First-principles data

a freestanding (011)-oriented monoclinic ZrO2 (P21/c) thin film with a thickness of 8 cation layers (H2O coverage of 2 per 38 Å² on each side) was studied in r2SCAN on r2SCAN+rVV10 geometries (remark: the same calculation in r2SCAN+rVV10 missed its lab check), where its surface energy γ (mean of both faces, relative to the crystal and free H2O at 0 K) equals 0.1 J/m2 and its average adsorption energy E_ads per H2O molecule, referenced to the clean slab (negative if favourable) equals -1.705 eV.
Within one-shot HSE06 on r2SCAN+rVV10 orbitals and geometries, a wurtzite GaN (11-20) slab model (space group P63mc, 10 cation layers, no substrate) (NH3 coverage of 1 per 29 Å² on each side) (remark: not checked against measurements) is found to have a surface energy γ (mean of both faces, relative to the crystal and free NH3 at 0 K) of 1.0 J/m2, a formation energy from bulk wurtzite (P63mc) and free NH3 molecules at 0 K of 173.3 meV per cation and an average adsorption energy E_ads per NH3 molecule, referenced to the clean slab (negative if favourable) of -1.615 eV.
Within LDA on r2SCAN+rVV10 geometries, a substrate-free TiO2 film (tetragonal rutile, P42/mnm) with (110) orientation and 4 layers of cations (bare slab subjected to a biaxial strain of +2%) (remark: not checked against measurements) is found to have a surface energy γ (mean of both faces, relative to the equally strained crystal) of 0.8 J/m2 and a magnitude of the vacuum-level step across the film of 0.00 eV.
a free-standing (001) film of 6 cation layers cut from monoclinic (P21/c) Hf0.5Zr0.5O2 (Hf and Zr in alternate planes, with 2 HCl taken up on each face per 27 Å² cell) was studied in r2SCAN on r2SCAN+rVV10 geometries (remark: not checked against measurements), where its surface energy γ (mean of both faces, relative to the crystal and free HCl at 0 K) equals -0.1 J/m2, its E_rel w.r.t. monoclinic P21/c bulk and HCl(g) at 0 K equals -28.8 meV per cation, its relative energy of the parent bulk polymorph, referenced to bulk monoclinic P21/c equals 0.3 meV per cation and its average adsorption energy E_ads per HCl molecule, referenced to the clean slab (negative if favourable) equals -1.474 eV.
Within r2SCAN+rVV10 on rescaled PBEsol geometries, the (5 5 -1) surface of NiAl in Pm-3m (unreconstructed, vicinal to (110), second lowest-energy edge termination in PBEsol at midway chemical potentials, whose least coordinated atom is Ni with 7 neighbours, with 0.5 fewer Al atoms per period than the crystal and its terraces would have) (remark: not checked against measurements) is found to have a surface energy γ (chemical potentials midway between the pure elements' limits) of 2.3 J/m2.
a substrate-free HfO2 film 8 cation layers thick, cut parallel to the (010) plane of the antipolar Pbca crystal (Miller indices referred to a 10.0 × 5.2 × 5.0 Å cell, clean surface) was studied in r2SCAN on r2SCAN+rVV10 geometries (remark: not checked against measurements), where its surface energy γ (mean of both faces) equals 2.0 J/m2, its relative energy with the bulk monoclinic (P21/c) phase set to zero equals 427.2 meV per cation, its relative energy of the parent bulk polymorph, referenced to bulk monoclinic P21/c equals 44.1 meV per cation and its magnitude of the vacuum-level step across the film equals 0.00 eV.
Within GGA-PBEsol, the (0 1 -1 12) free surface of ruthenium in P63/mmc (vicinal to (0001), no surface reconstruction) (remark: not checked against measurements) is found to have a surface energy γ of 3.3 J/m2.
The (110) surface of Mo5Si3 in I4/mcm (outer planes as cut: Mo2/Si/Mo2/Mo2Si2 at depths of 0.0/0.1/1.0/2.4 Å, axes: 9.7 × 9.7 × 4.9 Å) was studied in optB88-vdW//rev-vdW-DF2 (remark: not checked against measurements), where its surface energy γ (at mid-range chemical potentials) equals 2.9 J/m2.
Within optB88-vdW//rev-vdW-DF2, a (001) slab of molybdenum disilicide in I4/mmm (outer planes as cut: Si/Mo/Si/Si at depths of 0.0/1.3/2.6/3.9 Å, axes: 3.2 × 3.2 × 7.9 Å) (remark: not checked against measurements) is found to have a surface energy γ of 2.3 J/m2.